Calculated properties

Sc$_2$Ge$_3$S$_3$Te$_3$ in R3m, Pb$_\text{Sc}$ (3-fold site), 1 in 6 / MACE-MPA-0 (machine-learned potential) (remark: doubtful: it includes the strain energy of another functional's geometry) / substitution energy: 2.6 eV
Hg$_4$SSe$_2$Te in Pmm2, P$_\text{Se}$, 1 in 8 / HSE06 (remark: doubtful: it includes the strain energy of another functional's geometry) / substitution energy: 1.6 eV
marrite (PbAgAsS$_3$), P$_\text{S}$ (3-fold site), 1 in 12 / HSE06 (remark: doubtful: it includes the strain energy of another functional's geometry) / substitution energy: 1.8 eV
Sc$_4$AsTe$_3$ in Cmmm, Si$_\text{As}$, 1 in 4 / r2SCAN / substitution energy: 1.3 eV